cubic SrCsCl3 (Pm-3m, no. 221) / r2SCAN+rVV10 / net magnetization: 0.00 Bohr magnetons per atom
BaGe2P2 (P42mc) / DFT (r2SCAN) / modulus of elasticity in shear: 35 GPa / elastic modulus: 86 GPa
Ca8As5Br (I-4, no. 82) / r2SCAN+rVV10 / modulus of elasticity in shear: 30 GPa / elastic modulus: 73 GPa
PtFe4 (I4/mmm, no. 139), (103) facet / DFT (r2SCAN) / work function: 4.36 eV
Ni4MgO8 (R-3m, no. 166) / r2SCAN+U / bulk modulus: 118 GPa
ordered Hg0.5Cd0.5Te (R3m, no. 160) / r2SCAN+rVV10 / volume per atom: 34.7 A^3/atom
MgCd2Se3 (Imm2) / DFT (r2SCAN) / net magnetization: 0.00 Bohr magnetons per atom
SmKO2 (R-3m, no. 166) / DFT (r2SCAN) / bulk modulus: 83 GPa
CrB-type YSi / DFT (r2SCAN) / modulus of elasticity in shear: 70 GPa / elastic modulus: 168 GPa
TiSn2O4 (P42/mbc) / r2SCAN+rVV10 / crystallographic density Dx: 5.47 g/cm^3 / energy above the lowest-energy combination of other phases: 28 meV atom⁻¹ / cohesive energy of the solid: 5.58 eV per atom
BaMo6S8 (R-3) / DFT-PBEsol / net magnetization: 0.00 Bohr magnetons per atom
NbAs (I41md, no. 109) / DFT (r2SCAN) / formation energy per atom: -0.79 eV per atom
Co9YSi4 (I4/mcm, no. 140), double counting: fixed, bands: r2scan, kelvin: 600 / r2SCAN+DMFT at 600 K with a fixed double counting / percentage of magnetic-ion-derived states at the poorer edge of the DMFT gap Eg, reported as 0 if Eg is zero or set by a wide band: 0.00 %
TlZnLa (P63/mmc, no. 194) / the RPA on formation and cohesion (on r2SCAN's orbitals) / compound formation energy from RPA total energies: -0.392 eV per atom
Hf6NiAl2 (P-62m) / DFT (r2SCAN) / formation energy per atom: -0.37 eV per atom
double perovskite Ba2YSbO6 (Fm-3m), (210) surface / DFT (r2SCAN) / surface energy γ: 1.37 J/m^2